Calculated properties

A sheet of Mn2Ga2Se5 (P-3m1) (2 layers) was studied in PBEsol+DMFT (remark: not the ground state), where its largest paramagnetic-state d-shell local moment at long times equals 4.482 μB and its max. instantaneous d moment equals 4.527 μB.

The neutral point defect v_{Rh} in Zr₂RhPt₃Si₄ (P-4m2, #115) (periodic cell with 40 atoms) was studied in PBEsol+DMFT, where its largest paramagnetic-state d-shell local moment at long times equals 0.048 μB and its max. instantaneous d moment equals 1.193 μB.

Within PBEsol+DMFT, NbVI6 (P-31m) is found to have a largest paramagnetic-state d-shell local moment at long times of 2.851 μB and a max. instantaneous d moment of 3.048 μB.

a (0 1 0)-oriented Fe₂Nb₂O₇ surface (C2/m, #12) (12.1-Å-thick slab) was studied in PBEsol+DMFT, where its largest paramagnetic-state d-shell local moment at long times equals 3.852 μB and its max. instantaneous d moment equals 3.875 μB.

ZrCo₄Pd (F-43m, #216) was studied in PBEsol+DMFT, where its largest paramagnetic-state d-shell local moment at long times equals 0.714 μB and its max. instantaneous d moment equals 1.575 μB.

Within PBEsol+DMFT, W₃VS₇Te (P3m1, #156) is found to have a largest paramagnetic-state d-shell local moment at long times of 0.673 μB and a max. instantaneous d moment of 1.924 μB.

A (001) film of WMoIrAg (about 10 Å thick (on the ordered crystal's own axes)) was studied in PBEsol+DMFT, where its largest paramagnetic-state d-shell local moment at long times equals 0.553 μB, its max. instantaneous d moment equals 1.951 μB and its quasiparticle mass enhancement equals 1.275.

Within PBEsol+DMFT, a (11-20)-oriented La₂PdNiSb₂ surface (P-6m2, #187) (4.5-Å-thick slab) is found to have a largest paramagnetic-state d-shell local moment at long times of 0.029 μB and a max. instantaneous d moment of 0.952 μB.

Within PBEsol+DMFT, Ti2NbMoSe8 (Cm) is found to have a largest paramagnetic-state d-shell local moment at long times of 0.372 μB and a max. instantaneous d moment of 1.810 μB.

a (0 0 1)-oriented Pd₃Ag₂Sn surface (P2/m, #10) (6.9-Å-thick slab) was studied in PBEsol+DMFT, where its largest paramagnetic-state d-shell local moment at long times equals 0.016 μB, its max. instantaneous d moment equals 0.625 μB and its quasiparticle mass enhancement equals 1.015.

Ru₂Al₃ (I4/mmm, #139) was studied in PBEsol+DMFT, where its largest paramagnetic-state d-shell local moment at long times equals 0.023 μB, its max. instantaneous d moment equals 1.364 μB and its quasiparticle mass enhancement equals 1.080.

The point defect Na_{Li} in LiRuO₃ (R-3c, #167) (1 of 8 replaced) was studied in PBEsol+DMFT, where its largest paramagnetic-state d-shell local moment at long times equals 0.973 μB and its max. instantaneous d moment equals 1.917 μB.

Within PBEsol+DMFT, a (1 0 1)-oriented HfV₂Ga₄ surface (I4/mmm, #139) (4.0-Å-thick slab) is found to have a largest paramagnetic-state d-shell local moment at long times of 0.973 μB, a max. instantaneous d moment of 2.112 μB and a quasiparticle mass enhancement of 1.668.

Within PBEsol+DMFT, ScNiAlN (P4/nmm, #129) is found to have a largest paramagnetic-state d-shell local moment at long times of 0.065 μB, a max. instantaneous d moment of 0.945 μB and a quasiparticle mass enhancement of 1.183.

Within PBEsol+DMFT, CaRhCoP₂ (I-4m2, #119) is found to have a largest paramagnetic-state d-shell local moment at long times of 0.463 μB and a max. instantaneous d moment of 1.429 μB.

A slab model of the (001) surface of Co₂Ni (~10 Å thick ({100} of the parent cubic lattice), outermost Co replaced by Fe) was studied in PBEsol+DMFT, where its largest paramagnetic-state d-shell local moment at long times equals 2.640 μB and its max. instantaneous d moment equals 2.825 μB.

Within PBEsol+DMFT, a slab model of the (100) surface of Mg₃Hf₂TiN₆ (about 13 Å thick, orientation given in the ordered crystal's axes, with manganese in place of the outermost magnesium) is found to have a largest paramagnetic-state d-shell local moment at long times of 4.626 μB and a max. instantaneous d moment of 4.666 μB.

Within PBEsol+DMFT, the point defect Nb_{Ta} (site 2 of 2) in TaZn₃ (P6₃/mmc, #194) (1 of 12 replaced) is found to have a largest paramagnetic-state d-shell local moment at long times of 0.104 μB and a max. instantaneous d moment of 1.766 μB.

Within PBEsol+DMFT, Sc2Mn2Fe3CoC2 (Fmmm) is found to have a largest paramagnetic-state d-shell local moment at long times of 1.325 μB, a max. instantaneous d moment of 2.238 μB and a quasiparticle mass enhancement of 2.484.

IrNi₆Cu (P4/mmm, #123) was studied in PBEsol+DMFT, where its largest paramagnetic-state d-shell local moment at long times equals 0.315 μB and its max. instantaneous d moment equals 1.054 μB.

The neutral point defect Ga_{Mn} in MnFeGa₂ (P4/mmm, #123) (periodic cell with 32 atoms) was studied in PBEsol+DMFT, where its largest paramagnetic-state d-shell local moment at long times equals 3.039 μB and its max. instantaneous d moment equals 3.300 μB.

WFe₂Ni (I-4m2, #119) was studied in PBEsol+DMFT, where its largest paramagnetic-state d-shell local moment at long times equals 1.417 μB, its max. instantaneous d moment equals 2.159 μB and its quasiparticle mass enhancement equals 2.589.

Within PBEsol+DMFT, a slab model of the (001) surface of CoNi₂ (t_film ≈ 12 Å, surface ∥ parent {111}_cubic) is found to have a largest paramagnetic-state d-shell local moment at long times of 1.449 μB, a max. instantaneous d moment of 1.816 μB and a quasiparticle mass enhancement of 2.917.

Within PBEsol+DMFT, Mn₃Cr₅Co₄Ge₄ (P-43m, #215) is found to have a largest paramagnetic-state d-shell local moment at long times of 2.572 μB and a max. instantaneous d moment of 2.956 μB.